DFT results

Formula & Case & Method & Remark & Al Bader charge (ground state) [e] & Bader atomic charge q(Al) in the core-hole final state, hole charge counted [e] \\
\hline
bare AlN(10-10) & surface Al atom (bonded to 3 N, and to N of the adsorbate; 0.1 Å above the adsorbate-free surface's top heavy atom) beside intact adsorbed SiH3(NMe2), coverage 1.08 per nm² & r2SCAN on r2SCAN+rVV10 geometries & at best metastable, as a reacted form is lower & 2.39 & 2.60 \\